Computed values

## SnSi2O6 (space group C2/c)
DFT (PBEsol) results
lattice constant a: 9.731 Å
lattice constant b: 8.942 Å
lattice constant c: 5.377 Å

## B3P2N (space group Cmc21, #36), substitutional C impurity at the N site (C_N), 1-in-8 replacement
DFT (PBEsol) results
lattice constant a: 8.948 Å
lattice constant b: 5.160 Å
lattice constant c: 4.923 Å
mean distance from the doped site to its 4 nearest neighbours: 1.639 Å
change in volume per atom: 0.358 %